DFT results

formula & case & theory & remark & result \\
\hline
initially clean Mo(110) surface with H at a coverage of 4.8 × 10¹⁴ cm⁻² & recoil ejection of MoH from the surface, kick along the outward normal to the group MoH as a whole with ligands that it shared with its neighbours, which has 10 Mo-Mo, 1 Mo-H and 2 H-Mo bonds to the surface and whose Mo lies 1.10 Å below the highest atom, 0.84 nm² cell at 0 K, one trajectory after a recoil of 7.958 eV, the departing fragment being the kicked atoms with any ligands that hung on them, less any that have broken away & r²SCAN molecular dynamics & - & magnetic moment within the departing fragment's atomic spheres (at 150.39 fs) 4.47 μB; magnetic moment within the departing fragment's atomic spheres (at 198.79 fs) 4.53 μB \\
amorphous In-Ga-Zn-O (In:Ga:Zn = 2:1:3) & In atom (bonded to 5 O; to 6 O without the defect; 2.29 Å from the defect) at an O vacancy holding one H (charge +1; as H on metal; the missing O was bonded to 2 In and 2 Zn; nearest metals Zn at 2.0 Å, In at 2.3 Å, In at 2.3 Å, Zn at 3.0 Å and Zn at 3.1 Å) & LAK on r²SCAN geometries & such values missed their lab check, which had only other elements; a learned potential made the glass & quadrupole coupling C_Q of ¹¹⁵In -147 MHz \\